First-principles data

1. Si–Cl bond cleavage by F⁻ in Si(SiH3)3–Cl (a cluster model of halogen-etched silicon) in aqueous solution, associative attack at 1 molar etchant, with 4 more water molecules included explicitly: PBE0-D3(BJ)/SMD//B3LYP-D4 (remark: this method missed its lab check; no saddle was found, so a constrained structure stands in for it) Gibbs energy of the first transition state relative to the separated reactants (Si-F forms, 25 °C) 32.8 kJ/mol, Gibbs energy of the second transition state relative to the separated reactants (Si-Cl breaks, 25 °C) 26.1 kJ/mol
2. α-cristobalite SiO2(101) surface with a single-silanol density of 4.9 nm⁻², reaction O-Hf(C5H5)(NMe2)2* + H → O-Hf(C5H5)(NMe2)* + HNMe2 (ligand's removal by a hydrogen atom; following O-H* + HfCp(NMe2)3 → O-Hf(C5H5)(NMe2)2* + HNMe2; the grafted Hf is bonded to one O of the surface), in-plane supercell area 1.63 nm²: transition-state theory on HSE06-D3(BJ)//r2SCAN+rVV10 (remark: not checked against measurements; the surface has already gained unpaired spins) log10 of the rate constant of crossing the barrier in s⁻¹ (from the adsorbed state, 100 °C) 10.5, log10 of the rate constant of crossing the barrier in s⁻¹ (from the adsorbed state, 200 °C) 11.1, log10 of the rate constant of crossing the barrier in s⁻¹ (from the adsorbed state, 300 °C) 11.4, log10 of the rate constant of crossing the barrier in s⁻¹ (from the adsorbed state, 400 °C) 11.7